DFT results

| Formula | Method | Remark | Dielectric constant κ (static) |
|---|---|---|---|
| amorphous Al58Hf27Si15 oxynitride with 50% N | r2SCAN | a learned potential made the glass | 13.2 |
| amorphous Ge25Ga16Se59 | r2SCAN | a learned potential made the glass | 13.4 |
| amorphous Zn56Ga29W15 oxide | r2SCAN | a learned potential made the glass | 13.7 |
| 42.5Al2O3–34.5Y2O3–23HfO2 glass (mol%) | r2SCAN | a learned potential made the glass | 14.4 |
| amorphous Zr21Si10Te69 oxide | r2SCAN | a learned potential made the glass | 18.4 |
| Ge21Si6Se73 glass | r2SCAN | a learned potential made the glass | 7.74 |
| 87SnO2–13Al2O3 glass (mol%) | r2SCAN | a learned potential made the glass | 14.1 |
| Hf0.4La0.36Zr0.24O0.728N0.728 glass | r2SCAN | a learned potential made the glass | 26.5 |